| Crystal | Symmetry | Case | Theory | Remark | Calculated band gap [eV] |
|---|---|---|---|---|---|
| Cd3HgS2Se2 | P3m1, #156 | - | PBEsol+U | doubtful: the gap is so narrow that the bands may be crossed or inverted | 0.04 |
| Hf3TiC4 | Pmmm, #47 | - | r²SCAN | - | 0.00 |
| Ge2Sb2Se2Te3 | Cm, #8 | uniaxially strained by +1.5% along [100] | r²SCAN | doubtful: the gap is so narrow that the bands may be crossed or inverted | 0.13 |
| CuGaAl | Fmmm | +3% biaxial strain in the (001) plane | GGA-PBE | - | 0.00 |
| Na3As-type Li3P | - | under biaxial strain of +3% in the (0001) plane | GW (G0W0 from PBEsol) | - | 1.60 |
| In2AlGaO6 | R3, #146 | under biaxial strain of +2.4% in the (0001) plane | HSE06@PBE | - | 3.03 |
| LiF2H | R-3m | - | GW (G0W0 from PBE) | - | 12.49 |
| InGa3P4 | Cm, #8 | under biaxial strain of +1.2% in the (100) plane | HSE06@PBE | - | 1.84 |